DFT results

We ran HSE06+D3(BJ) on Sn2PtS4Se2 (C2/m) and found that its computed minimum direct energy gap is 1.916 eV. When intermetallic TaVMoCu (F-43m) is calculated with vdW-DF2, the E_form is 0.13 eV atom⁻¹. When the cobalt aluminum silicide CoAlSi (P21/m) is calculated with HSE06, the N(E) within ~0.2 eV of EF is 0.379 states/eV per atom. When the potassium cesium magnesium arsenide KCsMg2As2 (P4mm) is calculated with PBEsol (remark: doubtful), the εs is 12.2. We ran r²SCAN+SOC on NbTa2Ge2Si4 (C222) and found that its volume per atom is 15.0 A^3/atom. We ran rVV10 on ICl3 (P-1) and found that its lowest optical phonon frequency at Γ (imaginary shown as negative) is 52.24 1/cm. We ran HSE06 on intermetallic TaIrCo (P63/mmc) and found that its N(E) within ~0.2 eV of EF is 0.470 states/eV per atom, its shear modulus (VRH average) is 150.7 GPa, its E_VRH is 389.5 GPa, its single-crystal elastic constant C11 is 545.7 GPa, its single-crystal elastic constant C12 is 253.8 GPa and its single-crystal elastic constant C13 is 160.1 GPa. When Y2CuAl (Fm-3m) is calculated with r²SCAN, the N(E) within ~0.2 eV of EF is 0.660 states/eV per atom and the mean Fermi velocity ⟨vF⟩ is 3.220 10⁵ m/s. When TiSiC2 (P-4m2) (external pressure of 4.5 GPa) is calculated with r²SCANh, the computed minimum direct energy gap is 1.496 eV. When the mercury beryllium sulfide HgBe4S5 (I-4m2) (uniaxial strain ∥ [110]: -3%, transverse dimensions constant) is calculated with PBEsol, the strain energy is 6.018 meV/atom and the tension-positive uniaxial stress is -4.061 GPa. We ran MACE-MPA-0 (machine-learned potential) on Ba3SrTaNbO9 (P3m1) and found that its volume per atom is 16.2 A^3/atom. When AcScSO6 (P312) is calculated with PBEsol, the lowest optical phonon frequency at Γ (imaginary shown as negative) is 64.95 1/cm, the ε∞ (isotropic average) is 4.028, the static refractive index n(0) averaged over directions is 2.007 and the Δn (ne − no) is -0.096.